DFT results

crystal; symmetry; case; measured; method; lattice constant a [Å]; lattice constant c [Å]; density [g/cm³]; mean distance to the nearest neighbour [Å]; shortest distance from Bi to its first shell of neighbours [Å]; longest distance from Bi to its first shell of neighbours [Å]
BiCrO3 (bismuth chromite); R32; -2% uniaxial strain parallel to [0001]; unstrained BiCrO3 (perovskite, C2/c): density 8.715 g/cm³ (from unit-cell volume); GGA-PBEsol; 5.643; 13.65; 8.178; 2.064; 2.269; 2.469